Calculated properties

Crystal & Symmetry & Method & Volume per atom [Å^3/atom] \\
\hline
orthorhombic Sn₂GeSiO₈ & Cmmm & PBEsol & 10.4 \\
hexagonal TaWN₂ & P6̄m2 & PBEsol & 10.4 \\